formula; symmetry; system; theory; remark; ΔE_rxn per atom removed (overall reaction) [eV]
beta-PbF₂ (111); -; reaction Pb* + 2 F* + 2 SiBr4(g) → Pb vacancy + PbBr2(g) + 2 SiFBr3(g) at a top Pb atom (originally bonded to 7 F), surface unit cell of 1.35 nm²; r2SCAN+rVV10; "this method missed its lab check on which materials etch; may include a rearrangement of the surface; the vacancy's form may be peculiar to r2SCAN+rVV10"; 0.52
bulk CdF2; Fm-3m; etch reaction CdF2(s) + 2 C2H6(g) → Cd(C2H5)2(g) + 2 HF(g); r2SCAN+rVV10; -; 5.02
β-ZrF4(100) with one added ZrF4 unit; -; reaction Zr* + 4 F* + 3 HI(g) → ZrFI3(g) + 3 HF(g) at the added Zr atom (originally bonded to 6 F), 1.54 nm² cell; r2SCAN+rVV10; this method missed its lab check on which materials etch; 2.92
fluorinated monoclinic ZrO2(-111), with 18.0 F per nm²; -; "reaction Zr* + 4 F* + Htfac(g) → Zr vacancy + ZrF3(tfac)(g) + HF(g) (tfac = trifluoroacetylacetonate) at a top Zr atom (originally bonded to 6 F; already out on the surface, 6.4 Å from its lattice site), in a rebuilt form of the surface, 1.33 nm² cell"; ωB97M-V//r2SCAN+rVV10; "r2SCAN+rVV10 missed its lab check on which materials etch; the surface has many rebuilt forms, and lower ones may exist; the surface is metastable, as it has a lower form"; 2.34